Q: What does PBEsol give for orthorhombic NbW (space group Cmmm) (at 5 GPa)?
A: The intrinsic resistivity at 300 K is 4 micro-ohm cm.

Task: estimate the PBEsol result for hexagonal AsC₂InTi₄ (space group P6̄m2).
Answer: intrinsic resistivity at 300 K 35 micro-ohm cm

Task: estimate the PBEsol result for orthorhombic HfN₄Ti₂Zr (space group Pmm2).
Answer: intrinsic resistivity at 300 K 17 micro-ohm cm

Task: estimate the PBEsol result for orthorhombic Al₃Ni₅ (space group Cmmm).
Answer: intrinsic resistivity at 300 K 10 micro-ohm cm

Q: What does r2SCAN give for tetragonal AlCuRu₂ (space group P4/mmm)?
A: The intrinsic resistivity at 300 K is 12 micro-ohm cm.

Q: What does PBEsol give for La4P3Se (space group I4/mmm)?
A: The intrinsic resistivity at 300 K is 24 micro-ohm cm.

Task: estimate the r2SCAN result for CsCl-type AlRh.
Answer: intrinsic resistivity at 300 K 4 micro-ohm cm

Task: estimate the PBEsol result for fcc Ag ((111) plane strained biaxially by -1.5%).
Answer: intrinsic resistivity at 300 K 2 micro-ohm cm
As measured, unstrained Ag (Fm-3m) has a resistivity of 1.6 μΩ cm (bulk).